DFT results

revTPSS gives ordered Cd₀.₇₅Zn₀.₁₂₅Hg₀.₁₂₅Se (P1, triclinic) (remark: doubtful: it includes the strain energy of another functional's geometry) an alloy formation enthalpy from the Pc parent compounds Cd₃ZnSe₄ and Cd₃HgSe₄ of -0.466 meV atom⁻¹.